Compound, Space group, Case, Theory, Remark, Result
amorphous oxide with a metal composition of In:Ga:Zn = 2:1:1, -, "In atom (neighbours O at 2.05, 2.05, 2.10, 2.17 and 2.35 Å; nearest metal In at 3.29 Å; 4.83 Å from the defect) at an O vacancy (charge +1; the missing O was bonded to 3 In and 1 Ga; nearest metals In at 1.9 Å, Ga at 2.2 Å, In at 2.7 Å, In at 3.4 Å and In at 3.6 Å)", r2SCAN meta-GGA, a learned potential made the glass; this form is never the stable one in HSE06, spin-up minus spin-down s-electron count in the atomic PAW sphere 0.005 electrons; atomic p spin population (PAW sphere) 0.004 electrons; on-site d spin population (PAW sphere) 0.001 electrons
aqueous oxidation of the Si-H bond of Si(OSiH3)2(SiH3)-H (a cluster model of silicon's native oxide) by H2O2, -, "reactants plus 3 explicit H2O, etchant conc. 1 M, multistep oxidative route", r2SCAN-D4/SMD//B3LYP-D4, this method missed its lab check, "Gibbs energy change ΔG for forming the prereaction complex from the separated reactants at 25 °C 33.7 kJ/mol; Gibbs energy of the addition intermediate at 25 °C measured from the isolated reactants 60.6 kJ/mol; free energy of the second transition state (H–O bond forming, Si–H and O–O bonds breaking, hydrogen transfer) with respect to the isolated reactants at 25 °C 57.3 kJ/mol; G(product complex) − G(separated reactants) at 25 °C -435.3 kJ/mol"
NiSi, "Pnma, #62", Ni_Si–V_Si defect complex, r2SCAN meta-GGA, this method missed its lab check on diffusion in compounds; its lowest form is Ni vacancy plus 2 × Ni on Si's site; uses lower magnetic states in which it wasn't relaxed, effective defect formation energy in the stoichiometric compound at 300 °C 3.30 eV
α-cristobalite SiO2(101) at a surface fluorine density of 4.9 nm⁻², -, "ligand transfer F* + GeCl4 → Cl* + GeFCl3, which hands Cl to a top Si atom (originally bonded to 3 O and 1 F), cell area 1.63 nm²", rev-vdW-DF2//r2SCAN+rVV10, r2SCAN+rVV10 missed its lab check on barriers, "intrinsic barrier from the adsorbed state 2.02 eV; transition-state energy relative to the separated reactants 1.72 eV; activation energy of the reverse reaction, measured from the adsorbed products 1.33 eV; overall activation barrier including product desorption (maximum energy increase from any state to a subsequent one) 2.02 eV"
"TaN(100) (cubic, clean, distorted)", -, "O atom (bonded to H and C, and to Ta of the surface) of intact adsorbed EtOH, areal coverage of 0.65 per square nanometer", r2SCAN ΔSCF on r2SCAN+rVV10 geometries, "its lab check passed, but had no case like this; the thin slab distorts; the surface is metastable, as it has a lower form; the slab is probably too thin, so it may be 0.4 eV off", O 1s core-level binding energy relative to E_F (calibrated against one experimental peak) 534.58 eV
TiO2 in the anatase structure, -, "(001) film at 50% of the full misfit strain on LaNiO3, space group I41/amd", r2SCAN+rVV10, not checked against measurements, avg. bond distance for Ti 1.948 Å; minimum Ti bond distance d_min 1.935 Å; effective co-ordination number of titanium 6; maximum titanium offset with respect to its site in the ideal structure 0.00 Å; maximum oxygen offset with respect to its site in the ideal structure 0.01 Å
"BCl3 adsorbed on Si0.5Ge0.5(100) terminated by OH at every dimer Si and H at every dimer Ge, on alternating sides of the row", -, "non-dissociative adsorption, θ = 0.82 nm⁻²", r2SCAN+rVV10, one random arrangement of the alloy, surface distortion energy 0.36 eV; ΔE_def of the adsorbate 1.12 eV; interaction energy between the distorted adsorbate and distorted surface -2.37 eV; non-local van der Waals contribution to the adsorption energy -0.36 eV; ΔE_ZPE on adsorption 0.02 eV; highest harmonic vibrational frequency of the adsorbate 820 1/cm
heterostructure of SiO2 on 4H-SiC with (11-20) substrate orientation, -, O atom (bonded to 2 Si at 1.59 Å with an angle of 174°; 3.2 Å from the defect's centre; 2.2 Å into the amorphous SiO2 from the interface) at a Si dangling bond (backed by three C) with added F (charge 0; 0.2 Å into the 4H-SiC from the interface) in a stack, PBEsol ΔSCF on HSE06 geometries, atoms' shifts narrowly missed their lab check; one small model of the interface, "oxygen 1s binding energy minus its average over the interior of the amorphous SiO2 lacking the defect -0.43 eV; O 1s initial-state shift with respect to the average binding energy in the interior of the amorphous SiO2 without the defect -0.13 eV; O 1s final-state shift, referenced to the mean peak position in the interior of the pristine amorphous SiO2 -0.30 eV"
amorphous oxide with a metal composition of In:Ga:Zn = 1:1:2, -, "Zn atom (bonded to 4 O at 1.92 to 2.09 Å), quenched sample no. 4, free of defects", LAK on r2SCAN geometries, such values missed their lab check; a learned potential made the glass, ⁶⁷Zn C_Q 32.7 MHz
YAl3N4, "Cm, #8", "Ni_{Al} defect, ordered compound, not a random alloy, Wyckoff site 2a, 4 × N at d_avg = 1.96 Å", HSE06 hybrid DFT, this method missed its lab check on levels, "zero-phonon transition energy for electron capture by the q = 0 defect 2.68 eV; d_FC (electron capture, initial charge state 0) 0.78 eV; average vibrational quantum for electron capture by a centre of charge 0 67 meV; classical nonradiative multiphonon (NMP) barrier for electron capture in charge state 0 1.15 eV; vertical emission energy for radiative electron capture by the 0 state 1.90 eV; luminescence band width at 300 K for capture of an electron by the defect with charge 0 0.58 eV"
amorphous oxide with a metal composition of In:Ga:Zn = 3:1:1, -, "Zn atom (bonded to 5 O; to 4 O without the defect; 2.73 Å from the defect) at interstitial H (charge +1; as a hydroxyl; nearest metals Zn at 2.5 Å, In at 2.7 Å, Zn at 2.7 Å, In at 2.8 Å and Zn at 2.8 Å)", HSE06 on r2SCAN geometries, such values missed their lab check; a learned potential made the glass, ⁶⁷Zn C_Q 7.4 MHz
InGaZnO4, "P2/m, #10", "Co_{Ga} defect, Ga and Zn ordered in rows, charge 0, spin 2, about Cs symmetry, nucleus: Co with 5 O at 1.87 to 2.16 Å, part of the defect and with the most spin", DD-PBE0 on HSE06 geometries, "transition-metal guests' couplings missed their lab check; the orbital term is left out, and may be large", isotropic hyperfine coupling constant of ⁵⁹Co -159 MHz; b(⁵⁹Co) (defined by A_∥ = a + 2b) 43.9 MHz
amorphous Al2O3 film surface with an areal OH density of 7.2/nm², -, "reaction O-[C4H12NSi]* + MoCp2H2 → O-MoH(C5H5)2* + [C4H12NSi]H (MoCp2H2 = bis(cyclopentadienyl)dihydridomolybdenum) at a full inhibitor layer of bis(dimethylamino)dimethylsilane (bound by SiMe2(NMe2)2 + H* → SiC4H12N* + C2H7N; 1.8 per nm²), 10 Pa gas pressure, 1.11 nm² cell", transition-state theory on r2SCAN+rVV10, "not checked against measurements; from a constrained structure, not a true saddle; one patch of a glass that a learned potential made; the separated products may be too high; the slab has a lower form; the true top may be higher; with estimated vibrations", "log10(r_net / s⁻¹) per site at 150 °C, competing reactions neglected -28.6; log10(r_net / s⁻¹) per site at 250 °C, competing reactions neglected -23.3; log10(r_net / s⁻¹) per site at 350 °C, competing reactions neglected -19.7"
gaseous CF2BrI⁺, -, "doublet, cation of: bromodifluoroiodomethane", ωB97X-D3(BJ), -, Hirshfeld charge on C 0.17 e; q_Hirshfeld per F atom 0.00 e; Hirshfeld charge on Br 0.28 e; Hirshfeld charge on I 0.54 e; Hirshfeld spin population ρ_spin(C) 0.02; Hirshfeld spin population on each F atom 0.00
amorphous oxide with a metal composition of In:Ga:Zn = 4:2:3, -, "O atom (bonded to 1 In, 2 Ga and 1 Zn; 2.31 Å from the defect) at interstitial H (charge -1; as H on metal; nearest metals Ga at 1.8 Å, In at 1.8 Å, Zn at 2.5 Å, In at 2.8 Å and Ga at 2.8 Å)", r2SCAN meta-GGA, "not checked against measurements; a learned potential made the glass; usually not the lowest form at this charge; without the cell's charged background, about 0.2 eV higher per unit of positive charge; with the core hole its sign may differ", initial-state oxygen 1s core-electron binding energy minus its mean value in the film without defects 0.15 eV; initial-state oxygen 1s core-electron binding energy minus that of the same atom without the defect -0.21 eV
Mo, "Im-3m, #229", magnesium on the molybdenum sublattice at the γ_us configuration for (110) slip by 1/2[1-11], RPBE on r2SCAN geometries, not checked against measurements, segregation energy at the site closest to the fault plane (negative = bound) -0.344 eV